formula & space group & theory & shear modulus [GPa] & Young's modulus (Y) [GPa] \\
\hline
intermetallic Pd$_{2}$Cu$_{3}$ & R$\bar{3}$m, No. 166 & r2SCAN & 61 & 164 \\
OsTe$_{2}$ (osmium telluride) & Pa$\bar{3}$, No. 205 & r2SCAN & 98 & 239 \\
Cs2PbO2 & P-1 & r2SCAN+rVV10 & 10 & 26 \\
Nb$_{4}$InAlC$_{2}$ (niobium indium aluminum carbide) & P$\bar{6}$m2, No. 187 & r2SCAN & 112 & 276 \\
Zr2GeAs3 & P-4m2 & r2SCAN & 51 & 132 \\
Pr3Ag4Sn4 & Immm & r2SCAN & 43 & 109 \\
ZnNi$_{2}$O$_{4}$ (zinc nickel oxide) & I4$_{1}$/a, No. 88 & r2SCAN+U & 69 & 185 \\
Y2AlSi2 & Immm & r2SCAN & 63 & 154 \\
intermetallic LuThIr$_{4}$ & F$\bar{4}$3m, No. 216 & r2SCAN & 88 & 234 \\
intermetallic Ta$_{2}$Mn$_{3}$Ir & R$\bar{3}$m, No. 166 & r2SCAN & 117 & 289 \\
intermetallic Ti$_{2}$TaTl & P4/mmm, No. 123 & r2SCAN & 55 & 144 \\
stannite-type Cu$_{2}$CdSnSe$_{4}$ & - & r2SCAN & 22 & 59 \\
intermetallic Mg$_{2}$Rh$_{3}$In & P$\bar{3}$m1, No. 164 & r2SCAN & 75 & 191 \\
Zr$_{5}$As$_{2}$Te$_{4}$ & C2/m, No. 12 & r2SCAN+rVV10 & 43 & 108 \\
intermetallic W$_{7}$Mo & P4/mmm, No. 123 & r2SCAN & 155 & 400 \\
SrAc$_{5}$Te$_{8}$ (strontium actinium telluride) & I$\bar{4}$, No. 82 & r2SCAN+rVV10 & 24 & 63 \\
intermetallic Sc$_{5}$Sn$_{3}$ & P6$_{3}$/mcm, No. 193 & r2SCAN+rVV10 & 58 & 139 \\
TmRhSb & Pnma & r2SCAN & 42 & 113 \\
Al$_{24}$WB$_{7}$N$_{32}$ & P1, No. 1 & r2SCAN & 123 & 309 \\
Cu$_{2}$CoO$_{4}$ (copper cobalt oxide) & Fd$\bar{3}$m, No. 227 & r2SCAN+U+rVV10 & 64 & 173 \\
Fe$_{3}$GaSi$_{2}$ (iron gallium silicide) & P$\bar{3}$m1, No. 164 & r2SCAN & 142 & 360 \\
B2 VRu & Pm$\bar{3}$m, No. 221 & r2SCAN & 101 & 266 \\
intermetallic AcCuIn$_{4}$ & Cmcm, No. 63 & r2SCAN & 27 & 71 \\
GaSiSe & R$\bar{3}$m, No. 166 & r2SCAN+rVV10 & 26 & 64 \\